* In<sub>3</sub>GaZn<sub>8</sub>La<sub>3</sub> (P1), two widely spaced dopants: HSE12 density of states N(E) averaged over approximately E<sub>F</sub> ± 0.4 eV 0.309 states/eV per atom
* RbPdF6 (R-3m), (11-20) surface, 3.9 Å film: HSE03 calculated band gap 0.00 eV
* W<sub>3</sub>Nb (P4<sub>2</sub>/mmc), neutral niobium-site vacancy (V<sub>Nb</sub>), 32-site supercell, μ_Nb at the Nb-rich limit: PBEsol E<sub>form</sub> 3.19 eV
* K4Zn2PbSn (Amm2): PBEsol+D3 (remark: doubtful: it includes the strain energy of another functional's geometry) formation energy -0.13 eV/atom
* V2PdAu5 (I4/mmm): SevenNet-0 (machine-learned potential) Debye temperature derived from elastic moduli 148.5 K
* Cu2HfSe3 (C2/m), (110) surface, 3.7 Å film: HSE06 ionization potential (IP) 6.22 eV
* CuPtRhNb (I-4m2): LDA density of states N(E) averaged over approximately E<sub>F</sub> ± 0.4 eV 0.442 states/eV per atom
* BiYLa (P4/nmm), neutral yttrium-site vacancy (V<sub>Y</sub>), supercell size: 24 atoms: r2SCAN density of states N(E) averaged over approximately E<sub>F</sub> ± 0.4 eV 0.963 states/eV per atom
* ZnHg<sub>3</sub>CdSe<sub>5</sub> (Imm2), (010) surface, thickness t = 8.5 Å: r²SCAN+D4 calculated E<sub>g</sub> (direct) 1.073 eV
* Al<sub>2</sub>Y<sub>4</sub>O, (100)-oriented slab, film thickness ~11 Å, plane indexed on the ordered lattice, In replacing the outermost Y atoms: HSE12s (remark: doubtful: this k-mesh is coarse for a metal) WF 3.43 eV
* Mn3Al3SiGe2 (Fmm2): r2SCAN atomic volume 12.5 Å³/atom
* Y<sub>2</sub>NO (R-3m), arsenic atom occupying a nitrogen lattice site (As<sub>N</sub>), 1 of 7 replaced: PBEsol energy of substitution 3.27 eV
* PdHfGe (Pnma): PBEsol formation energy -0.90 eV/atom
* AlRuMo (I4mm), (110) surface, thickness t = 10.4 Å: PBEsol WF 4.67 eV
* Ti<sub>5</sub>Si<sub>4</sub> (P4<sub>1</sub>2<sub>1</sub>2): TM density of states N(E) averaged over approximately E<sub>F</sub> ± 0.4 eV 0.627 states/eV per atom
* purple plague (Al<sub>2</sub>Au), tin atom occupying a gold lattice site (Sn<sub>Au</sub>), with 5% tin: r2SCAN density of states N(E) averaged over approximately E<sub>F</sub> ± 0.4 eV 0.272 states/eV per atom